Simulation summary

Li₂MgCl₂Br₂ (Cmmm); hybrid DFT (HSE06); V/N 21.6 Å^3/atom